r2SCAN+rVV10 run on Li3Ca3Bi2Sb in P-62m finished: m_h* (ab plane) = 0.75 m₀, m*_h,∥c = 0.18 m₀
r²SCAN run on IrAsP in P21/c finished: hole mass 9° off the bc-plane normal = 0.20 m₀, b-axis hole mass m_h,b = 0.82 m₀, hole effective mass at 9° from the c axis = 0.84 m₀
r²SCAN run on triclinic hafnium titanium oxide (Hf3TiO8) in P-1, triclinic finished: hole effective mass m_h* at 41° from the (001) normal = 1.8 m₀, hole mass m_h at 42° off the b-axis = 2.2 m₀, hole mass 10° off the bc-plane normal = 14 m₀
r²SCAN run on RbBi(SeO4)2 in R-3 finished: m_h* (ab plane) = 5.0 m₀, m*_h,∥c = 6.5 m₀
r²SCAN run on GdB6O9(OH)3 in R3c finished: m_h* (ab plane) = 12 m₀, m*_h,∥c = 7.4 m₀
r2SCAN+rVV10 run on monoclinic sodium calcium scandium telluride (NaCa2ScTe4) in P2/m, monoclinic finished: b-axis hole mass m_h,b = 0.32 m₀, hole effective mass at 2 degrees from the crystallographic a direction = 0.53 m₀, hole effective mass m_h* at 2° from the (001) normal = 1.0 m₀
r²SCAN run on BiAlO3 in P4mm finished: m_h* (ab plane) = 0.42 m₀, m*_h,∥c = 2.4 m₀
r2SCAN+rVV10 run on C10H10Br2Cl4N2O2U in C2/m finished: hole effective mass at 7° from the c axis = 15 m₀, b-axis hole mass m_h,b = 38 m₀, hole mass 7° off the bc-plane normal = 40 m₀
r2SCAN+rVV10 run on orthorhombic cesium mercury tin sulfide (Cs2HgSn3S8) in P212121, orthorhombic finished: b-axis hole mass m_h,b = 5.3 m₀, m*_h,∥c = 6.6 m₀, hole effective mass along a = 8.7 m₀
r2SCAN+rVV10 run on trigonal As2PtRb2S6 in P-3, trigonal finished: m_h* (ab plane) = 1.5 m₀, m*_h,∥c = 3.0 m₀
r²SCAN run on monoclinic B5KO9Sr in P21/c, monoclinic finished: hole effective mass at 4° from the c axis = 4.2 m₀, b-axis hole mass m_h,b = 7.2 m₀, hole mass 4° off the bc-plane normal = 16 m₀
r2SCAN+rVV10 run on triclinic C6H17AsN2O5 in P-1, triclinic finished: effective mass of holes in a direction inclined at 22° to [01−1] = 11 m₀, hole effective mass at 20° from the normal to the ac plane = 21 m₀, hole effective mass at 12 degrees from the crystallographic a direction = 34 m₀
r2SCAN+U run on orthorhombic lead zinc nickel oxide (PbZnNiO4) in Imma, orthorhombic finished: hole effective mass along a = 0.76 m₀, b-axis hole mass m_h,b = 18 m₀
r²SCAN run on Rb2C3O3N3H in Cmcm finished: m*_h,∥c = 7.2 m₀, hole effective mass along a = 10 m₀, b-axis hole mass m_h,b = 13 m₀
r2SCAN+rVV10 run on monoclinic H8N2S5 in P21/c, monoclinic finished: hole effective mass at 10 degrees from the crystallographic a direction = 1.1 m₀, b-axis hole mass m_h,b = 7.3 m₀, hole effective mass m_h* at 10° from the (001) normal = 12 m₀
r²SCAN run on rhombohedral MgO12S3Sn in R3c, rhombohedral finished: m_h* (ab plane) = 2.3 m₀, m*_h,∥c = 8.7 m₀
r2SCAN+rVV10 run on monoclinic Na2GeO2(OH)2·5H2O in P21, monoclinic finished: hole effective mass at 7 degrees from the crystallographic a direction = 9.1 m₀, b-axis hole mass m_h,b = 22 m₀, hole effective mass m_h* at 7° from the (001) normal = 32 m₀
r2SCAN+U run on triclinic silver cobalt fluoride (AgCo2F6) in P-1, triclinic finished: effective mass of holes in a direction inclined at 2° to [1−10] = 3.5 m₀, effective mass of holes in a direction inclined at 9° to [110] = 8.6 m₀, hole effective mass m_h* at 7° from the (001) normal = 46 m₀
r2SCAN+rVV10 run on monoclinic lithium barium plutonium sulfide (LiBaPuS3) in P21/m, monoclinic finished: b-axis hole mass m_h,b = 0.39 m₀, hole effective mass along a = 1.4 m₀, out-of-plane hole effective mass (⊥ ab) = 21 m₀
r²SCAN run on tetragonal Li2O15P2U3 in I41/amd, tetragonal finished: m_h* (ab plane) = 14 m₀, m*_h,∥c = 33 m₀
r2SCAN+rVV10 run on monoclinic BaBr6Ge2 in C2/m, monoclinic finished: b-axis hole mass m_h,b = 0.13 m₀, hole effective mass m_h* at 3° from the (001) normal = 41 m₀, hole effective mass at 3 degrees from the crystallographic a direction = 46 m₀
r2SCAN+U run on monoclinic potassium iron neptunium oxide (K2Fe2NpO6) in Cm, monoclinic finished: b-axis hole mass m_h,b = 22 m₀
r2SCAN+rVV10 run on monoclinic strontium lead magnesium chloride (SrPb2MgCl8) in P2/m, monoclinic finished: effective mass of holes in a direction inclined at 20° to [101] = 0.63 m₀, effective mass of holes in a direction inclined at 22° to [10−1] = 1.9 m₀, b-axis hole mass m_h,b = 4.6 m₀
r2SCAN+rVV10 run on Tl2BiInCl6 in R3 finished: m_h* (ab plane) = 0.88 m₀, m*_h,∥c = 1.1 m₀
r²SCAN run on orthorhombic titanium(IV) oxide in Pnma, orthorhombic finished: b-axis hole mass m_h,b = 1.9 m₀, m*_h,∥c = 4.0 m₀, hole effective mass along a = 7.5 m₀ [experimental value: TiO2 (anatase, I41/amd): hole mass 0.8 m_e (298 K), hole mass 0.8 m_e]
r2SCAN+rVV10 run on orthorhombic barium calcium manganese selenide (BaCa2MnSe4) in Cmcm, orthorhombic finished: m*_h,∥c = 0.59 m₀, hole effective mass along a = 3.5 m₀, b-axis hole mass m_h,b = 15 m₀
r²SCAN run on AgZnF5 in P-1 finished: effective mass of holes in a direction inclined at 7° to [110] = 0.87 m₀, effective mass of holes in a direction inclined at 22° to [1−11] = 9.4 m₀, effective mass of holes in a direction inclined at 22° to [10−1] = 26 m₀
r2SCAN+U run on rhombohedral O12P3SnTi2 in R-3c, rhombohedral finished: m_h* (ab plane) = 28 m₀, m*_h,∥c = 2.8 m₀
r2SCAN+rVV10 run on monoclinic arsenious sulfide in C2/m, monoclinic finished: b-axis hole mass m_h,b = 0.35 m₀, hole effective mass m_h* at 10° from the (001) normal = 1.2 m₀, hole effective mass at 10 degrees from the crystallographic a direction = 1.7 m₀
r2SCAN+rVV10 run on tetragonal sodium lithium silver iodide (NaLiAg2I4) in I-4, tetragonal finished: m_h* (ab plane) = 1.8 m₀, m*_h,∥c = 1.4 m₀
r²SCAN run on double perovskite Ca2NbO6Sc finished: hole effective mass m_h* at 17° from the (001) normal = 3.6 m₀, hole effective mass at 17 degrees from the crystallographic a direction = 5.3 m₀, b-axis hole mass m_h,b = 7.8 m₀
r²SCAN run on monoclinic O9P2Pb4 in P21/c, monoclinic finished: b-axis hole mass m_h,b = 2.6 m₀, hole effective mass at 2 degrees from the crystallographic a direction = 3.1 m₀, hole effective mass m_h* at 2° from the (001) normal = 26 m₀